Calculated properties

Cs3H2F (space group Cmmm) by LDA (remark: doubtful: it includes the strain energy of another functional's geometry) -> total energy with respect to the I4/mmm-ordered phase -0.267 meV per atom